First-principles data

Formula & Space group & Functional & Result \\
\hline
Ag$_8$BiMg$_{16}$Ga$_7$Te$_{32}$ & I$\bar{4}$2m & HSEsol & calculated SOC-corrected band gap 1.55 eV; crystal density 4.92 g/cm³; formation energy ΔE$_{cp}$ relative to the most competing phases 25 meV atom⁻¹ \\
Mg15CdZn8Se16S8 & P1 & r²SCANh & calculated SOC-corrected band gap 3.51 eV; crystal density 3.65 g/cm³; formation energy ΔE$_{cp}$ relative to the most competing phases 31 meV atom⁻¹ \\
Zr$_7$SnV$_{16}$O$_{56}$ (zirconium tin vanadium oxide) & R$\bar{3}$ & hybrid DFT (HSE06) & calculated SOC-corrected band gap 4.12 eV \\
La$_{12}$Y$_{11}$ScO$_{24}$(O$_2$)$_{12}$ & Cm & hybrid DFT (HSE06) & calculated SOC-corrected band gap 5.44 eV \\